{"formula": "the reactant complex of the gas-phase oxidative addition RhCl3 + HI → RhHCl3I", "case": "singlet", "xc": "ωB97X-D3(BJ)", "remark": "a ground state's spin is unsure", "entropy at 298 K and 1 bar relative to the separated reactants [J/(mol K)]": -123.9}
{"formula": "reactant complex of the gas-phase reaction Ru(C2H5)Cp(CO) + cyclo[NHSiH2NHSiH2] → RuH(cyclo[NSiH2NHSiH2])(C2H5)Cp(CO)", "case": "singlet; second reactant: a molecular model of a silazane ring of two Si; surface modeled: silicon nitride", "xc": "ωB97X-D3(BJ)", "remark": "a structure keeps a stray imaginary mode", "entropy at 298 K and 1 bar relative to the separated reactants [J/(mol K)]": -178.5}
{"formula": "reactant complex of the gas-phase protolysis RhCp(CO)2 + HCOOH → Rh(HCOO)(CO)2 + CpH", "case": "singlet spin state", "xc": "ωB97X-D3(BJ)", "entropy at 298 K and 1 bar relative to the separated reactants [J/(mol K)]": -154.2, "total Hirshfeld charge on the first reactant's atoms [e]": 0.08}
{"formula": "the product complex of the gas-phase ligand exchange ScCl3 + AlI3 → ScCl2I + AlClI2", "case": "singlet", "xc": "ωB97X-D3(BJ)", "entropy at 298 K and 1 bar relative to the separated reactants [J/(mol K)]": -168.5, "Cl-Al distance (additional bond between the two reactants) [Å]": 2.26, "Cl-Al Mayer bond order (additional bond between the two reactants)": 0.68, "total Hirshfeld charge on the first reactant's atoms [e]": 0.11}
{"formula": "gas-phase NbBr₅···AlCl₃ adduct formed prior to ligand exchange to NbBr₄Cl and AlBrCl₂", "case": "singlet spin state", "xc": "ωB97X-D3(BJ)", "entropy at 298 K and 1 bar relative to the separated reactants [J/(mol K)]": -156.7, "total Hirshfeld charge on the first reactant's atoms [e]": 0.37}
{"formula": "reactant complex of the gas-phase reaction Si(CH3)2(N(CH3)2)2 + cyclo[NHSiH2NHSiH2] → Si(CH3)2(N(CH3)2)(NHSiH2NHSiH2N(CH3)2)", "case": "singlet; second reactant: a molecular model of a silazane ring of two Si; surface modeled: silicon nitride", "xc": "ωB97X-D3(BJ)", "remark": "a structure keeps a stray imaginary mode", "entropy at 298 K and 1 bar relative to the separated reactants [J/(mol K)]": -185.3}
{"formula": "gas-phase SiCl(CH₃)₃···AlH₃ adduct formed prior to ligand exchange to SiHCl(CH₃)₂ and AlH₂(CH₃)", "case": "singlet spin state", "xc": "ωB97X-D3(BJ)", "entropy at 298 K and 1 bar relative to the separated reactants [J/(mol K)]": -124.8, "Cl-Al distance (additional bond between the two reactants) [Å]": 2.48, "Cl-Al Mayer bond order (additional bond between the two reactants)": 0.39, "total Hirshfeld charge on the first reactant's atoms [e]": 0.27}
{"formula": "reactant complex (RC) of the protolysis AlF₃(g) + HCOOH(g) → Al(HCOO)F₂(g) + HF(g)", "case": "singlet spin state", "xc": "ωB97X-D3(BJ)", "entropy at 298 K and 1 bar relative to the separated reactants [J/(mol K)]": -163.1, "total Hirshfeld charge on the first reactant's atoms [e]": -0.25}
{"formula": "pre-reaction complex of the gas-phase addition MoOF₄ + NH₃ → Mo(NH₂)(OH)F₄", "case": "singlet spin state", "xc": "ωB97X-D3(BJ)", "entropy at 298 K and 1 bar relative to the separated reactants [J/(mol K)]": -133.4, "total Hirshfeld charge on the first reactant's atoms [e]": -0.28}
{"formula": "the reactant complex of the gas-phase ligand exchange Rh(cod)Cp + AlH3 → RhH(cod) + AlH2Cp", "case": "singlet; cod: 1,5-cyclooctadiene", "xc": "ωB97X-D3(BJ)", "entropy at 298 K and 1 bar relative to the separated reactants [J/(mol K)]": -166.9, "Rh-Al distance (additional bond between the two reactants) [Å]": 2.76, "Rh-Al Mayer bond order (additional bond between the two reactants)": 0.31, "total Hirshfeld charge on the first reactant's atoms [e]": 0.37}
{"formula": "product complex of the gas-phase ligand exchange Al(CH3CH(CH3)O)(CH3)2 + Si2H6 → AlH(CH3)2 + CH3CH(CH3)OSiH2SiH3", "case": "singlet spin state", "xc": "ωB97X-D3(BJ)", "entropy at 298 K and 1 bar relative to the separated reactants [J/(mol K)]": -198.3, "total Hirshfeld charge on the first reactant's atoms [e]": 0.01}
{"formula": "the product complex of the gas-phase reaction MoO2Br2 + SiH(NH2)3 → MoH(O)2Br + SiBr(NH2)3", "case": "singlet; second reactant: a molecular model of a hydride on nitride; surface modeled: silicon nitride", "xc": "ωB97X-D3(BJ)", "entropy at 298 K and 1 bar relative to the separated reactants [J/(mol K)]": -197.1, "Mo-Si distance (additional bond between the two reactants) [Å]": 3.04, "Mo-Si Mayer bond order (additional bond between the two reactants)": 0.13, "Mo-N distance (additional bond between the two reactants) [Å]": 2.43, "Mo-N Mayer bond order (additional bond between the two reactants)": 0.29, "total Hirshfeld charge on the first reactant's atoms [e]": -0.29}
{"formula": "prereaction complex for gas-phase formation of CoHCl(CO)₃ from Co(CO)₃ and HCl by oxidative addition (OA)", "case": "in the doublet electronic state", "xc": "ωB97X-D3(BJ)", "entropy at 298 K and 1 bar relative to the separated reactants [J/(mol K)]": -108.7, "total Hirshfeld charge on the first reactant's atoms [e]": -0.20, "net spin population on the first reactant's atoms": 0.98}
{"formula": "prereaction complex for the insertion SiHCl₃(g) + SiH₂(g) → SiH₂ClSiHCl₂(g)", "case": "singlet spin state", "xc": "ωB97X-D3(BJ)", "entropy at 298 K and 1 bar relative to the separated reactants [J/(mol K)]": -131.0, "total Hirshfeld charge on the first reactant's atoms [e]": 0.18}
{"formula": "reactant complex of the gas-phase reaction Hf(CH3O)3Cp + Si(NH2)4 → Hf(CH3O)2(NH2)Cp + Si(NH2)3(OCH3)", "case": "singlet; second reactant: a molecular model of an amino group; surface modeled: silicon nitride", "xc": "ωB97X-D3(BJ)", "entropy at 298 K and 1 bar relative to the separated reactants [J/(mol K)]": -210.9, "Hf-N distance (additional bond between the two reactants) [Å]": 2.45, "Hf-N Mayer bond order (additional bond between the two reactants)": 0.34, "total Hirshfeld charge on the first reactant's atoms [e]": -0.34}
{"formula": "pre-reactive complex of the abstraction TiF₄ + SiCl₃ → TiF₃ + SiCl₃F in the gas phase", "case": "in the doublet electronic state", "xc": "ωB97X-D3(BJ)", "entropy at 298 K and 1 bar relative to the separated reactants [J/(mol K)]": -131.6, "total Hirshfeld charge on the first reactant's atoms [e]": -0.11, "net spin population on the first reactant's atoms": 0.01}
{"formula": "the product complex of the gas-phase reaction SiCl3(CH2CH2CH3) + Si(OH)3(Si(OH)3) → Si(OH)3(SiCl2(CH2CH2CH3)) + SiCl(OH)3", "case": "singlet; second reactant: a molecular model of an oxygen vacancy, which is an Si-Si bond; surface modeled: silica", "xc": "ωB97X-D3(BJ)", "entropy at 298 K and 1 bar relative to the separated reactants [J/(mol K)]": -195.0, "total Hirshfeld charge on the first reactant's atoms [e]": -0.11}
{"formula": "reactant complex of the gas-phase reaction Hf(N(CH3)2)3Cp + Si(OH)(NH2)3 → Hf(OSi(NH2)3)(N(CH3)2)3 + CpH", "case": "singlet; second reactant: a molecular model of a silanol on nitride; surface modeled: silicon nitride", "xc": "ωB97X-D3(BJ)", "entropy at 298 K and 1 bar relative to the separated reactants [J/(mol K)]": -198.9, "total Hirshfeld charge on the first reactant's atoms [e]": 0.08}
{"formula": "pre-reactive complex in the gas-phase reaction of MoO₂Br₂ with Si(OSiH₃)₃ to give MoOBr₂ and Si(O)(OSiH₃)₃", "case": "doublet; second reactant: a molecular model of an E′ centre, which is a threefold Si with an unpaired electron; surface modeled: silica", "xc": "ωB97X-D3(BJ)", "entropy at 298 K and 1 bar relative to the separated reactants [J/(mol K)]": -216.4, "Mo-O distance (additional bond between the two reactants) [Å]": 2.54, "Mo-O Mayer bond order (additional bond between the two reactants)": 0.15, "total Hirshfeld charge on the first reactant's atoms [e]": 0.07, "net spin population on the first reactant's atoms": 0.01}
{"formula": "product complex of the gas-phase reaction HfCpCl3 + Si(OSiH3)3 → HfCpCl2 + SiCl(OSiH3)3", "case": "doublet; second reactant: a molecular model of an E′ centre, which is a threefold Si with an unpaired electron; surface modeled: silica", "xc": "ωB97X-D3(BJ)", "entropy at 298 K and 1 bar relative to the separated reactants [J/(mol K)]": -225.7, "Hf-Si distance (additional bond between the two reactants) [Å]": 3.16, "Hf-Si Mayer bond order (additional bond between the two reactants)": 0.12, "Hf-O distance (additional bond between the two reactants) [Å]": 2.31, "Hf-O Mayer bond order (additional bond between the two reactants)": 0.25, "total Hirshfeld charge on the first reactant's atoms [e]": -0.17}
{"formula": "reactant complex of the gas-phase oxidative addition Rh(EtCp)(CO) + NH3 → RhH(EtCp)(NH2)(CO)", "case": "singlet spin state", "xc": "ωB97X-D3(BJ)", "entropy at 298 K and 1 bar relative to the separated reactants [J/(mol K)]": -145.2, "total Hirshfeld charge on the first reactant's atoms [e]": -0.23}
{"formula": "reactant complex of the gas-phase abstraction Ni(tmeda)Cl2 + CH3 → Ni(CH3N(CH3)CH2CHN(CH3)CH3)Cl2 + CH4", "case": "doublet; tmeda: tetramethylethylenediamine", "xc": "ωB97X-D3(BJ)", "remark": "spin-contaminated", "entropy at 298 K and 1 bar relative to the separated reactants [J/(mol K)]": -128.8, "Ni-C distance (additional bond between the two reactants) [Å]": 1.96, "Ni-C Mayer bond order (additional bond between the two reactants)": 0.84, "total Hirshfeld charge on the first reactant's atoms [e]": -0.08, "net spin population on the first reactant's atoms": 1.31}
{"formula": "product complex of the gas-phase reaction CoCp(CO)2 + Si(NH2)4 → Co(NH2)(CO)2 + Si(NH2)3(cyclo[CHCHCHCHCH])", "case": "singlet; second reactant: a molecular model of an amino group; surface modeled: silicon nitride", "xc": "ωB97X-D3(BJ)", "entropy at 298 K and 1 bar relative to the separated reactants [J/(mol K)]": -199.3, "Co-N distance (additional bond between the two reactants) [Å]": 1.98, "Co-N Mayer bond order (additional bond between the two reactants)": 0.60, "total Hirshfeld charge on the first reactant's atoms [e]": -0.06}
{"formula": "an intermediate of the gas-phase ligand exchange NbI5 + AlCl3 → NbClI4 + AlCl2I", "case": "singlet, with both the old and the new bonds", "xc": "ωB97X-D3(BJ)", "entropy at 298 K and 1 bar relative to the separated reactants [J/(mol K)]": -173.9, "total Hirshfeld charge on the first reactant's atoms [e]": 0.23}